Calculated properties

amorphous SiO2 with 4.1 OH per nm², etch step (*O)3SiF + HBr(g) → (*O)2SiBrF + *OH (HBr breaking the Si-O back bond), at the Si that starts bonded to F at 1.56, O at 1.61, O at 1.62 and O at 1.63 Å, whose 1.63 Å bond breaks, 1.45 nm² cell by r²SCAN+rVV10 (remark: one patch of a glass that a learned potential made; one site of one small amorphous model; the surface is metastable, as it has a lower form; so low a frequency is only rough) → lower bound on the imaginary frequency of the transition state 65 cm^-1